{"formula": "single adatom of Mo on the Ru(0001) substrate capped with one pseudomorphic Au layer", "xc": "RPBE", "remark": "not checked against measurements; the added element's arrangement is assumed", "hopping diffusion barrier E_hop along the lowest-barrier direction [eV]": 0.116, "E_exch, barrier for swapping with a top-layer atom [eV]": 0.378}
{"formula": "isolated Co adatom on Cu(100) under 1.5% biaxial compressive strain", "xc": "RPBE", "remark": "not checked against measurements", "hopping diffusion barrier E_hop along the lowest-barrier direction [eV]": 0.537, "E_exch, barrier for swapping with a top-layer atom [eV]": 0.846}
{"formula": "single tungsten adatom on a pseudomorphic gold monolayer on tungsten (110)", "xc": "r²SCAN+rVV10", "remark": "not checked against measurements; a lower site may have been missed; the adatom is metastable, as it's lower once it enters or rearranges the surface; functionals disagree on its spin; the added element's arrangement is assumed", "hopping diffusion barrier E_hop along the lowest-barrier direction [eV]": 0.527, "E_exch, barrier for swapping with a top-layer atom [eV]": 0.291}
{"formula": "a single Cu adatom on Mo(110) under 1.5% of biaxial tension", "xc": "r²SCAN+rVV10", "remark": "not checked against measurements", "hopping diffusion barrier E_hop along the lowest-barrier direction [eV]": 0.274}
{"formula": "single Cu adatom on clean Si(100)-p(2×2) with buckled dimers", "xc": "PBEsol", "remark": "the same calculation in r2SCAN+rVV10 missed its lab check on barriers; the search for paths was incomplete; the adatom is metastable, as it's lower once it enters or rearranges the surface; it may sink or react before it hops", "hopping diffusion barrier E_hop along the lowest-barrier direction [eV]": 0.622, "activation energy for adatom hopping in the second easiest direction [eV]": 0.689}
{"formula": "Bi adatom on Ir(111)", "xc": "RPBE", "remark": "the same calculation in r2SCAN+rVV10 missed its lab check on barriers", "hopping diffusion barrier E_hop along the lowest-barrier direction [eV]": 0.228}
{"formula": "isolated Mo adatom on Ta(110) under 3% biaxial compressive strain", "xc": "RPBE", "remark": "not checked against measurements", "hopping diffusion barrier E_hop along the lowest-barrier direction [eV]": 0.559}
{"formula": "single Ir adatom on fcc Co(111)", "xc": "r²SCAN+rVV10", "remark": "this method missed its lab check on barriers", "hopping diffusion barrier E_hop along the lowest-barrier direction [eV]": 0.025}